## CaS2 (space group No. 71)
PBEsol results
minimum optical phonon frequency ω_min at the Γ point (imaginary modes negative): 120.5 1/cm